{"compound": "La3ScGe3", "space_group": "No. 161", "method": "r²SCAN", "E_f [eV/atom]": -0.90}